DFT results

Compound & System & Theory & Remark & Result \\
\hline
Ga vacancy near the interface of Al2O3 on In0.5Ga0.5As(001) with As surface termination & 8.3 Å into the In0.5Ga0.5As from interface 1, the upper As-terminated (001) face of In0.5Ga0.5As against Al2O3, at a site bonded to 4 As & HSE06 & one site in one model; not converged with the cell's size; a broken-symmetry spin state; this method missed its lab check & effective U for charge state -2 0.36 eV \\
oxygen vacancy near the HfO2/GaN(0001) interface & 4.7 Å into the amorphous HfO2 from interface 2, the N face, (000-1), of GaN against HfO2, at a site bonded to 3 Hf & HSE06 & one site in one model; not converged with the cell's size; a lower structure may be missing; this method missed its lab check & effective U for charge state +1 -0.54 eV \\
near-interface Mo vacancy in the amorphous SiO2/monolayer MoS2 stack & 3.1 Å into the monolayer MoS2 from interface 1, at a site bonded to 6 S & r2SCAN+rVV10 & one site in one model; includes a wider rearrangement of the stack; the carrier is trapped on other atoms nearby; a broken-symmetry spin state; the same calculation in HSE06 missed its lab check & effective U for charge state 0 0.83 eV; effective U for charge state -1 0.56 eV \\
O_i in a-In-Ga-O (In:Ga = 1:5) & at a site where it rests at charge 0 as a peroxide ion, with O bonded to Ga at 2.00 Å, Ga at 2.09 Å, and O bonded to Ga at 1.87 Å, Ga at 1.99 Å & r2SCAN & a learned potential made the glass; not checked against measurements, and a related check on crystals missed; a single hole may be bound too weakly; one site in one model; includes a lasting rearrangement of the glass & effective correlation energy U_eff -0.68 eV \\
interstitial O near the interface of Al2O3 on Al0.25Ga0.75N(0001) & 5.9 Å into the Al0.25Ga0.75N from interface 1, the Ga face, (0001), of Al0.25Ga0.75N against Al2O3, bonded to 1 Al + 3 Ga at charge +2, bonded to 1 Al + 2 Ga at charge -2 & r2SCAN & one site in one model; its depth differs with its charge; the same calculation in HSE06 missed its lab check & effective U for charge state -1 -0.78 eV \\
near-interface V_Si in a SiO2/Si0.75Ge0.25(110) stack (Si0.75Ge0.25 strained to Si) & 6.5 Å into the Si0.75Ge0.25 from interface 2, at a site bonded to 2 Ge + 2 Si & TASK & one site in one model; a nearby site is lower; a lower state of another sort isn't counted; the same calculation in HSE06 missed its lab check & effective U for charge state -1 0.43 eV \\
Al vacancy near the interface of Si3N4 on polar Al0.25Ga0.75N surfaces & 5.8 Å into the Al0.25Ga0.75N from interface 1, the metal face, (0001), of Al0.25Ga0.75N against Si3N4, at a site bonded to 4 N & TASK & one site in one model; the same calculation in HSE06 missed its lab check & effective U for charge state -1 0.41 eV; effective U for charge state -2 0.44 eV \\
P vacancy near the pseudomorphic In0.5Ga0.5P/GaAs(001) interface & 3.5 Å into the In0.5Ga0.5P from interface 1, at a site bonded to 2 Ga + 2 In & HISS & one site in one model; includes a wider rearrangement of the stack; not converged with the cell's size; the same calculation in HSE06 missed its lab check & effective U for charge state -2 -0.04 eV \\
H_i near the Si3N4/GaN interface, both polar faces of GaN & 2.3 Å into the GaN from interface 1, the Ga face, (0001), of GaN against Si3N4, bonded to 1 N at charge +1, bonded to 2 Ga at charge -1 & HSE06 & one site in one model; this method missed its lab check & effective U for charge state 0 -1.88 eV \\
interstitial H atom near the interface of a HfO2 layer on Ge(001) & 0.4 Å into the Ge from interface 2, the lower (001) face of Ge against HfO2, bonded to 1 O at charge +1, bonded to 1 O at charge -1 & HISS & one site in one model; includes a wider rearrangement of the stack; its rebonding leaves an atom further out short of a bond; the H stays a proton, with its electrons on the stack's own atoms; its depth differs with its charge; the same calculation in HSE06 missed its lab check & effective U for charge state 0 -3.74 eV \\
V_O near the a-SiO2/β-Ga2O3(010) interface & 2.4 Å into the β-Ga2O3 from interface 1, at a site bonded to 4 Ga & r2SCAN & one site in one model; the same calculation in HSE06 missed its lab check & effective U for charge state +1 -0.66 eV \\
Si on Hf's site near the interface of orthorhombic Hf0.5Zr0.5O2(100) on amorphous SiO2 & 4.5 Å into the orthorhombic Hf0.5Zr0.5O2 from interface 1, at a site bonded to 7 O & r2SCAN & one site in one model; the same calculation in HSE06 missed its lab check & effective U for charge state -1 -0.12 eV \\
near-interface W vacancy in the amorphous HfO2/monolayer WSe2 stack & 3.2 Å into the monolayer WSe2 from interface 2, at a site bonded to 6 Se & HISS & one site in one model; the carrier is trapped on other atoms nearby; a broken-symmetry spin state; the same calculation in HSE06 missed its lab check & effective U for charge state -1 0.52 eV \\
interstitial hydrogen near the interface between amorphous HfO2 and monolayer WS2 & 4.3 Å into the amorphous HfO2 from interface 1, bonded to 1 Hf + 1 O at charge +1, bonded to 2 Hf at charge -1 & HSE06+D3(BJ) & one site in one model; its depth differs with its charge; this method missed its lab check & effective U for charge state 0 -4.02 eV \\
silicon monovacancy near the interface of HfO2 with the (001) face of silicon & 1.6 Å into the Si from interface 2, the lower (001) face of Si against HfO2, at a site bonded to 4 Si & HSE06 & one site in one model; a nearby site is lower; a lower state of another sort isn't counted; the defect moves or rebonds away from this site; includes a wider rearrangement of the stack; not converged with the cell's size; this method missed its lab check & effective U for charge state +1 1.08 eV \\
O vacancy near the interface of SiO2 on polar Al0.25Ga0.75N surfaces & 1.0 Å into the amorphous SiO2 from interface 1, the metal face, (0001), of Al0.25Ga0.75N against SiO2, at a site bonded to 1 Al + 1 Si & r2SCAN & one site in one model; includes a wider rearrangement of the stack; the same calculation in HSE06 missed its lab check & effective U for charge state +1 -0.64 eV \\
a Ge vacancy near the interface of SiO2 on relaxed Si0.25Ge0.75(001) & 2.1 Å into the Si0.25Ge0.75 from interface 2, at a site bonded to 2 Ge + 2 Si & TASK & one site in one model; the carrier is trapped on other atoms nearby; not converged with the cell's size; the same calculation in HSE06 missed its lab check & effective U for charge state 0 0.38 eV; effective U for charge state -1 0.51 eV \\
a-In-Ga-Zn-O (In:Ga:Zn = 1:3:6) containing an O_i defect & at a site where it rests at charge 0 as a peroxide ion, with O bonded to Ga at 1.94 Å, Ga at 1.97 Å, Zn at 2.35 Å, and O bonded to Zn at 2.06 Å, Zn at 2.32 Å, Zn at 2.49 Å & HISS & a learned potential made the glass; not checked against measurements, and a related check on crystals missed; a single hole may be bound too weakly; one site in one model; a lower form of another sort isn't counted & effective correlation energy U_eff -0.64 eV \\
Si vacancy near the interface of a SiO2 layer on 4H-SiC(1-100) & 1.0 Å into the 4H-SiC from interface 1, at a site bonded to 3 C + 1 O & TASK & one site in one model; the defect moves or rebonds away from this site; includes a wider rearrangement of the stack; its rebonding leaves an atom further out short of a bond; not converged with the cell's size; the same calculation in HSE06 missed its lab check & effective U for charge state -1 1.68 eV; effective U for charge state -2 -0.19 eV \\
O-vacancy defect close to the Al2O3 (amorphous)/ZnO(11-20) heterointerface & 3.8 Å into the ZnO from interface 1, at a site bonded to 4 Zn & HSE06 & one site in one model; this method missed its lab check & effective U for charge state +1 -0.66 eV \\
interstitial O near the interface of amorphous SiO2 on amorphous InGaZnO4 (model 2) & 0.4 Å into the amorphous SiO2 from interface 2, bonded to 2 O at charge +2, bonded to 1 Si + 2 Zn at charge -2 & TASK & one site in one model; the same calculation in HSE06 missed its lab check & effective U for charge state +1 0.26 eV \\
V_Ga near the interface of HfO2 with the (110) face of GaAs & 1.1 Å into the GaAs from interface 2, the lower (110) face of GaAs against HfO2, at a site bonded to 3 As + 1 O & r2SCAN & one site in one model; the defect moves or rebonds away from this site; the same calculation in HSE06 missed its lab check & effective U for charge state 0 0.27 eV \\
Ga_As near the Al2O3/As-terminated GaAs(001) interface & 1.5 Å into the GaAs from interface 2, the lower As-terminated (001) face of GaAs against Al2O3, at a site bonded to 1 Al + 1 As + 2 Ga & TASK & one site in one model; includes a wider rearrangement of the stack; not converged with the cell's size; the same calculation in HSE06 missed its lab check & effective U for charge state +1 0.20 eV; effective U for charge state 0 0.09 eV \\
O_i near the SiO2/Si3N4 interface & 1.5 Å into the amorphous Si3N4 from interface 2, bonded to 3 Si at charge +2, bonded to 2 Si at charge -2 & HSE06 & one site in one model; includes a wider rearrangement of the stack; the defect moves or rebonds away from this site; its depth differs with its charge; this method missed its lab check & effective U for charge state 0 2.07 eV \\
N on O's site near the interface of amorphous HfO2 on amorphous SiO2 & 1.3 Å into the amorphous HfO2 from interface 1, at a site bonded to 3 Hf & HSE06 & one site in one model; includes a wider rearrangement of the stack; not converged with the cell's size; this method missed its lab check & effective U for charge state +1 -0.44 eV; effective U for charge state 0 -0.12 eV \\
H atom in an interstitial position near the boundary between orthorhombic Hf0.5Zr0.5O2(100) and amorphous Al2O3 & 0.9 Å into the orthorhombic Hf0.5Zr0.5O2 from interface 2, bonded to 1 O at charge +1, bonded to 1 Al + 1 Hf + 1 Zr at charge -1 & HSE06 & one site in one model; the H stays a proton, with its electrons on the stack's own atoms; this method missed its lab check & effective U for charge state 0 -2.52 eV \\
C substituting for Hf near the a-HfO2/a-InGaZn4O7 interface & 1.2 Å into the amorphous HfO2 from interface 1, at a site bonded to 5 O & r2SCAN & one site in one model; includes a wider rearrangement of the stack; involves a charge at which the stack's own anions bond to each other; the same calculation in HSE06 missed its lab check & effective U for charge state +1 -1.07 eV \\
a Ge vacancy near the interface of SiO2 on Si0.5Ge0.5(001) strained to Si & 4.9 Å into the Si0.5Ge0.5 from interface 1, at a site bonded to 2 Ge + 2 Si & r2SCAN & one site in one model; the same calculation in HSE06 missed its lab check & effective U for charge state 0 0.38 eV \\
N on O's site in amorphous Ga-Zn oxide (Ga:Zn = 2:1) & at an O site originally bonded to Ga at 1.83 Å, Ga at 1.84 Å, Zn at 2.02 Å & HISS & a learned potential made the glass; not checked against measurements, and a related check on crystals missed; a single hole may be bound too weakly; one site in one model & effective correlation energy U_eff 1.46 eV \\
Co on Si's site near the interface of pseudomorphic Si0.75Ge0.25 on Si(001) & 2.1 Å into the Si0.75Ge0.25 from interface 1, at a site bonded to 4 Si & TASK & one site in one model & effective U for charge state -1 0.43 eV \\
N on O's site in amorphous In-Ga-Zn oxide (In:Ga:Zn = 2:2:1) & at an O site originally bonded to Ga at 1.85 Å, Ga at 1.86 Å, In at 2.25 Å & HISS & a learned potential made the glass; not checked against measurements, and a related check on crystals missed; a single hole may be bound too weakly; one site in one model; includes a lasting rearrangement of the glass & effective correlation energy U_eff 0.53 eV \\
an As vacancy near the interface of pseudomorphic In0.5Al0.5As on In0.5Ga0.5As(001) & 9.5 Å into the In0.5Ga0.5As from interface 2, at a site bonded to 2 Ga + 2 In & TASK & one site in one model; the defect moves or rebonds away from this site; not converged with the cell's size; the same calculation in HSE06 missed its lab check & effective U for charge state -2 -0.16 eV \\